Computed values

With rev-vdW-DF2, we obtain for HfCp(NMe2)3 adsorbed on bare NiAl(110) (coverage 1.08 per nm², intact) a min. d(N–Al), adsorbate N to surface Al of 2.11 Å.